DFT results

HSE06 on r2SCAN geometries run on a-In–Ga–Zn–O with cation ratio In:Ga:Zn = 4:2:3, O atom (bonded to 2 In and 2 Zn; 3.50 Å from the defect) at interstitial H (charge -1; as H on metal; nearest metals Zn at 1.7 Å, Zn at 1.8 Å, In at 2.4 Å, In at 3.2 Å and Ga at 3.2 Å) (remark: such values missed their lab check; a learned potential made the glass; usually not the lowest form at this charge; includes a lasting rearrangement of the glass) finished: quadrupole coupling C_Q of ¹⁷O = 1.48 MHz
transition-state theory on r2SCAN+rVV10 run on a-SiO2 with an OH site density of 4.1 sites/nm², pentanenitrile adsorbed, in-plane cell area 1.45 nm² (remark: not checked against measurements; one patch of a glass that a learned potential made; the slab has a lower form) finished: Arrhenius activation energy of molecular desorption (250 °C) = 1.14 eV, log10 of the prefactor of molecular desorption in s⁻¹ (250 °C) = 18.2, log10 of the rate constant of molecular desorption in s⁻¹ (150 °C) = 4.6, log10 of the rate constant of molecular desorption in s⁻¹ (250 °C) = 7.2, log10 of the rate constant of molecular desorption in s⁻¹ (350 °C) = 9.0, log10 of the rate constant of molecular desorption in s⁻¹ (450 °C) = 10.2
r²SCAN run on low-density a-InGaZnO4 (ρ = 4.75 g/cm³), In atom (bonded to 4 O; 3.59 Å from the defect) at an O vacancy holding one H (charge +1; as H on metal; the missing O was bonded to 2 In and 1 Ga; nearest metals Ga at 1.7 Å, In at 2.1 Å, Zn at 3.3 Å, In at 3.4 Å and In at 3.6 Å) (remark: not checked against measurements; a learned potential made the glass; includes a lasting rearrangement of the glass; without the cell's charged background, about 0.2 eV higher per unit of positive charge; with the core hole its sign may differ) finished: initial-state In 1s binding-energy shift (relative to its element's mean in the defect-free film) = -0.11 eV, initial-state In 1s binding-energy shift (relative to the same atom without the defect) = 0.03 eV
RPBE//rev-vdW-DF2 run on elementary step SiHCl* → SiCl* + H* on the Si-terminated (210) surface of HfSi (cell with b < c < a) (remark: not checked against measurements) finished: reaction energy (each species adsorbed separately) = 0.30 eV